Simulation summary

[HSE06 hybrid DFT] cubic Y2O3 in Ia-3, yttrium-site vacancy (V_Y), charge +2, spin 3/2, on the Y site with 6 O at a mean 2.28 Å, about C2 symmetry, nucleus: Y with 6 O at 2.18 to 2.62 Å, 4.75 Å from the atom with the most spin, mean of 2 alike (remark: the state is in doubt; the ground state is unsure; the isotropic part lacks core polarization): smallest-magnitude principal value of the ⁸⁹Y hyperfine tensor = 0.26 MHz, intermediate-magnitude principal value of the ⁸⁹Y hyperfine tensor = 0.50 MHz, largest-magnitude principal component of A(⁸⁹Y) = 0.51 MHz
[HSE06 hybrid DFT] α-Al2O3 in R-3c, Y on Al's site, charge +1, spin 1/2, about C1 symmetry, nucleus: Y with 8 O at 2.06 to 3.07 Å, part of the defect, 4.19 Å from the atom with the most spin (remark: the isotropic part lacks core polarization): smallest-magnitude principal value of the ⁸⁹Y hyperfine tensor = -5.27 MHz, intermediate-magnitude principal value of the ⁸⁹Y hyperfine tensor = -5.31 MHz, largest-magnitude principal component of A(⁸⁹Y) = -14.3 MHz